Calculated properties

Q: What does r2SCAN+rVV10 give for an orthorhombic YAlO3(110)/hexagonal Ti(0001) stack, which rearranged (remark: an idealized interface; this method failed its lab check)?
A: The inverse interface capacitance with relaxed ions is 0.0 m²/F and the added equivalent oxide thickness with relaxed ions is 0.0 Å.

Task: estimate the r2SCAN+rVV10 with HSE06 band edges result for Fd-3m PrMg2(100) on Cmcm BaCu4S3(021) (remark: this method failed a lab check: a barrier's change between two metals on one substrate; 4f levels left out).
Answer: electron barrier 0.00 eV and hole barrier 0.86 eV

Q: What does r2SCAN+rVV10 give for CuPd(110) on NbSi2(0001) (remark: this method failed its lab check)?
A: The work of separation is 4.13 J/m², the work of adhesion (at most twice the metal's surface energy) is 3.90 J/m² and the contact angle is 0 degrees.

Task: estimate the r2SCAN+rVV10 result for a hexagonal Ti2AlC(0001)/cubic GaP(110) stack.
Answer: shortest distance across 2.43 Å and interface dipole 0.20 eV

Q: What does r2SCAN+rVV10 give for Pm-3m AuZn(111) on R-3c Cr2O3(0001) (remark: this method failed a lab check: work of separation)?
A: The work of separation is 1.28 J/m².

Q: What does r2SCAN+rVV10 give for a tetragonal LaOCl(001)/cubic Ta(110) stack (remark: this method missed its lab check)?
A: The electronic permittivity of the film along the normal is 3.95.

Task: estimate the r2SCAN+rVV10 with HSE06 band edges result for the cubic K2PtCl6(110)/cubic ZnSe(110) heterojunction.
Answer: valence offset (film less substrate) -2.39 eV and conduction offset (film less substrate) -1.81 eV

Task: estimate the r2SCAN+rVV10 result for Sr(111) on Ti2N(110).
Answer: work of separation 1.62 J/m², work of adhesion (at most twice the metal's surface energy) 0.86 J/m², contact angle 0 degrees and spacing 2.29 Å

Task: estimate the r2SCAN+rVV10 result for a tetragonal PaAs2(001)/cubic SnF3(100) stack.
Answer: shortest distance across 2.36 Å and interface dipole -0.23 eV

Task: estimate the r2SCAN result for a Si0.5Ti0.5O1.22N0.52/InGaP2 stack (remark: a learned potential made the glass; this method failed its lab check).
Answer: insulator density 2.801 g/cm³ and insulator's optical permittivity 3.777

Task: estimate the r2SCAN+rVV10 with HSE06 band edges result for monolayer GaS on Sn(100) (remark: this method failed a lab check: a barrier's change between two contacts, against spectra).
Answer: electron barrier 0.674 eV and hole barrier 2.60 eV

Task: estimate the r2SCAN+rVV10 with HSE06 band edges result for Cm B4C(010) on R-3m MgCN2(11-20).
Answer: valence offset (film less substrate) 1.37 eV and conduction offset (film less substrate) 0.13 eV

Q: What does HSE06 with spin–orbit coupling give for the Si0.4375Ge0.5625/Si0.96875Sn0.03125 heterojunction, pseudomorphic on Si0.5Ge0.5(001)?
A: The electron barrier from the first layer into the second is -0.432 eV, the hole barrier from the first layer into the second is 0.290 eV, the theoretical first layer's gap is 0.966 eV and the theoretical second layer's gap is 0.824 eV.

Task: estimate the r2SCAN+rVV10 result for an orthorhombic CaTi2O4(001)/cubic NdPt2(111) stack.
Answer: work of separation 2.56 J/m², shortest distance across 2.31 Å and contact potential -0.85 eV

Task: estimate the r2SCAN+rVV10 result for a tetragonal CoPt(101)/monoclinic TaAs2(10-1) stack.
Answer: work of separation 2.23 J/m², shortest distance across 2.35 Å and contact potential 0.14 eV

Q: What does dielectric-dependent PBE0 give for a Ta2O5/InP stack (remark: a learned potential made the glass; this method failed its lab check)?
A: The theoretical insulator gap is 5.679 eV.